{"formula": "cubic SrTiO3", "sg": "Pm-3m", "case": "ε_[111] = +1.5%, uniaxial", "xc": "rigid-ion Morse (force field)", "minimum optical phonon frequency ω_min at the Γ point (imaginary modes negative) [cm^-1]": 157.0}
{"formula": "Hg2SO4", "sg": "P2/c", "xc": "PBE0@PBE", "calculated min. direct gap [eV]": 4.812}
{"formula": "Cd4S3Se", "sg": "P3m1", "case": "-1.5% biaxial strain in the (0001) plane, other dimensions held", "xc": "optB88-vdW", "calculated E_gap [eV]": 0.65}
{"formula": "Zn5MnSe2Te4", "sg": "Cm", "xc": "GGA-PBE", "formation energy [eV/atom]": -0.48}
{"formula": "SbTiO3", "sg": "P4mm", "xc": "GGA-PBEsol", "cell volume per atom [Å³ per atom]": 12.8}
{"formula": "LiPrTl2", "sg": "R-3m", "case": "ε_biax = -3.6% in the (10-10) plane", "xc": "MACE-MPA-0 (machine-learned potential)", "energy difference ΔE with respect to the unstrained lattice [meV/atom]": 9.008, "avg. in-plane stress (+ = tension) [GPa]": -0.939}
{"formula": "Mg2PdZn", "sg": "P4/mmm", "case": "ε_[110] = -1%, uniaxial", "xc": "r²SCAN", "electronic density of states near the Fermi level (within about 0.2 eV) [states/eV per atom]": 0.285}
{"formula": "FeCo2Pd", "sg": "P4mm", "xc": "PET-OMat-S (machine-learned potential)", "cell volume per atom [Å³ per atom]": 12.3}
{"formula": "Fe3TlTe3", "sg": "P63/m", "xc": "GGA-PBEsol", "formation energy [eV/atom]": -0.14}
{"formula": "Cs2LiInCl6", "sg": "Fm-3m", "xc": "HSE06@PBE", "calculated min. direct gap [eV]": 4.090}
{"formula": "Zn4S3O", "sg": "Cm", "case": "ε_biax = +1.2% in the (010) plane", "xc": "PBE+D3(BJ)", "calculated E_gap [eV]": 0.66}
{"formula": "Ti2MoPt", "sg": "Fm-3m", "xc": "GGA-PBE", "remark": "without LO-TO splitting", "maximum zone-center phonon frequency (no LO-TO splitting) [cm^-1]": 258}
{"formula": "rock-salt ScBi", "xc": "GGA-PBE", "cell volume per atom [Å³ per atom]": 27.5}
{"formula": "PbNdZnTaO6", "sg": "F-43m", "xc": "GGA-PBE", "density ρ [g/cc]": 8.779, "mean nearest-neighbor separation [angstrom]": 2.162, "cell parameter a [angstrom]": 8.067, "average nearest-neighbor distance at the 12-coordinate Pb site [angstrom]": 2.852}
{"formula": "Zn2HfSnO6", "sg": "R3", "xc": "GGA-PBE", "remark": "doubtful", "harmonic average of the effective mass of holes over crystal directions [mₑ]": 3.995}
{"formula": "TiSiC2", "sg": "R3m", "xc": "GGA-PBEsol", "cell volume per atom [Å³ per atom]": 11.6}
{"formula": "PbSe", "case": "2D sheet", "xc": "GGA-PBEsol", "remark": "without LO-TO splitting", "maximum zone-center phonon frequency (no LO-TO splitting) [cm^-1]": 171}
{"formula": "ordered Ga0.75Al0.25As", "sg": "P1", "case": "ordered Cm structure with 42% unlike-atom pairs", "xc": "r2SCANh", "remark": "doubtful: it includes the strain energy of another functional's geometry", "energy per atom referenced to the Pm atomic arrangement [meV/atom]": -0.002}
{"formula": "ordered W0.5Mo0.5Se2", "sg": "P-6m2", "case": "ε_biax = -0.75% in the (0001) plane", "xc": "PBE+D3(BJ)", "minimum optical phonon frequency ω_min at the Γ point (imaginary modes negative) [cm^-1]": 29.06, "average ε∞": 13.70, "direction-averaged n(0)": 3.702}
{"formula": "LiAsNF", "sg": "R3m", "xc": "PBE+D3(BJ)", "cell parameter a [angstrom]": 2.990, "lattice parameter c [angstrom]": 18.83, "density ρ [g/cc]": 3.926, "mean nearest-neighbor separation [angstrom]": 1.890}
{"formula": "ordered Sn0.4375Ge0.125Si0.4375", "sg": "P3m1", "case": "under 3 GPa pressure", "xc": "r²SCAN", "cell volume per atom [Å³ per atom]": 25.3}
{"formula": "HfPtS2Se2", "sg": "P3m1", "case": "-1% uniaxial strain along [1-100]", "xc": "PBE+D3(BJ)", "calculated min. direct gap [eV]": 1.153}
{"formula": "WNbS4", "case": "sheet", "xc": "WC", "electronic density of states near the Fermi level (within about 0.2 eV) [states/eV per atom]": 0.455}
{"formula": "CaSc2Si2", "sg": "P4mm", "xc": "GW (G0W0@PBE)", "calculated E_gap [eV]": 0.72}